First-principles data

| Compound | Symmetry | System | Method | Remark | Result |
|---|---|---|---|---|---|
| ScIn2CrO6 | R3 | Mg substituting for Cr, 1 in 4 | DFT (PBEsol) | - | M_tot per cell 8 μ_B; max. atomic spin moment ms 2.247 μ_B |
| TiNbWO8 | Amm2 | Ta substituting for Nb, 1 in 4 | DFT (LDA) | - | N(E) within ~0.4 eV of EF 0.514 states/eV per atom; M_tot per cell 0.005 μ_B; max. atomic spin moment ms 0.001 μ_B |
| Li4OBrCl | Cmcm | - | MACE-MPA-0 (machine-learned potential) | - | cell volume per atom 14.7 A^3/atom |
| Cu4Ag2Al9 | C2 | - | PET-OMAD-S (machine-learned potential) | - | isotropic shear modulus μ (Hill approximation) 38.33 GPa; Young's modulus (Voigt–Reuss–Hill average) 102.0 GPa; maximum zone-centre phonon frequency ω_max of the modelled cell 321.3 1/cm; formation energy referenced to the Immm phases of Ag2Al3 and Cu2Al3 14.93 meV atom⁻¹; Voigt-Reuss-Hill Poisson ratio ν_VRH 0.331; longitudinal sound speed in the polycrystalline material 5.301 km/s |
| ZrSnTe2S2 | - | sheet | r2SCAN+rVV10 | - | computed bandgap energy 0.00 eV |
| fluorite-type AuGa2 | - | (111) face, film 3.5 angstroms in thickness | DFT (r2SCAN) | - | surface formation energy 0.61 J/m2 |
| VW4CN4 | P3m1 | P substituting for N (site 4 of 4), 1 in 16 | hybrid DFT (HSE06) | doubtful: it includes the strain energy of another functional's geometry | substitution energy 0.98 eV |
| InGaAlN3 | P6_3mc | Pb(In) center, on 1 of 8 sublattice sites | DFT (PBEsol) | - | substitution energy 2.33 eV |
| ScTiIr | P-62m | (10-10) face, film 3.8 angstroms in thickness | r2SCAN+SOC | - | surface formation energy 2.04 J/m2 |
| TiVCrMn | F-43m | neutral Cr(V) center, periodic cell with 32 atoms | DFT (r2SCAN) | - | average outward breathing displacement of the defect's nearest neighbours -0.029 angstrom; max. displacement of host atoms 0.039 angstrom |
| CuInCl4 | I-4 | neutral V(Cu) center, periodic cell with 30 atoms | DFT (PBEsol) | - | M_tot per cell 1 μ_B; max. atomic spin moment ms 0.184 μ_B |
| RuCoGa2 | Fm-3m | (110) face, film 8.3 angstroms in thickness | DFT (LDA) | - | surface formation energy 2.07 J/m2 |
| MgSc5Ir4 | P4/mmm | (110) face, film 4.4 angstroms in thickness | hybrid DFT (HSE06) | - | work function φ 3.62 eV |
| dilithium oxide | P4_2/mnm | (001) face, film 9.2 angstroms in thickness | DFT (LDA) | - | EA 2.06 eV |
| Ca3Al2Ge4 | C2/m | - | PET-OMat-S (machine-learned potential) | - | isotropic shear modulus μ (Hill approximation) 26.94 GPa; Young's modulus (Voigt–Reuss–Hill average) 68.14 GPa; Voigt-Reuss-Hill Poisson ratio ν_VRH 0.265; longitudinal sound speed in the polycrystalline material 4.710 km/s; aggregate shear-wave velocity VS 2.665 km/s; θD from the mean sound velocity 312.1 K |
| CdZnS2 | P-4m2 | (100) surface, 17.7 Å film | DFT (PBEsol) | - | ionisation energy 5.94 eV |
| RbAuI4O12 | C2 | Mo(I) center (site 1 of 2), on 1 of 8 sublattice sites | HISS | - | computed E_LUMO − E_HOMO 2.081 eV; M_tot per cell 1 μ_B; max. atomic spin moment ms 0.552 μ_B |
| Pd8Cu | - | (110) film, thickness ≈ 12 Å, indexed as {100} in the underlying cubic cell | hybrid DFT (HSE06) | - | work function φ 5.14 eV |
| Cs2CoS2F | P-3m1 | neutral Co(i) center, 24-atom cell, μi = μi(pure element) | DFT (PBEsol) | doubtful | defect formation enthalpy ΔHf 1.47 eV |
| Hf2Nb3C2N3 | C2/m | - | PET-OMAD-S (machine-learned potential) | - | heat of formation -1.25 eV atom⁻¹ |
| Zr3Ir2NiZnAl2 | Cm | - | DFT (r2SCAN) | - | unit-cell edge length a 7.151 angstrom; cell parameter along the b axis 12.25 angstrom; c-axis lattice parameter 3.431 angstrom |
| Ta3CN2 | P-6m2 | O substituting for C, 1 in 8 | hybrid DFT (HSE06) | - | N(E) within ~0.4 eV of EF 0.247 states/eV per atom |
| Mg2MnGaN4 | Pmn21 | (010) surface, 11.4 Å film | DFT (r2SCAN) | - | total magnetic moment per atom 0.25 μB/atom |
| Sc6SiS5 | C2/m | (010) face, film 5.5 angstroms in thickness | PET-OMAD-S (machine-learned potential) | - | surface formation energy 1.23 J/m2 |